Calculated properties

With HSE06 ΔSCF on r2SCAN+rVV10 geometries, we obtain for a surface Zr atom (bonded to 7 O and H; 1.2 Å below the adsorbate-free surface's top heavy atom) beside intact adsorbed SiH2(NEt2)2 on hydroxylated m-ZrO2(-111) slab with 4.5 bridge-bonded OH per nm² of surface (adsorption density 0.75 nm⁻²) (remark: its lab check passed, but had no case like this; its calibration, in a metal, may not carry over; a bond of the surface opens; less sure for a transition metal in a compound) a core-level Zr 3d5/2 binding energy (from the vacuum level of the adsorbate-free surface, calibrated to one measured line) of 186.37 eV.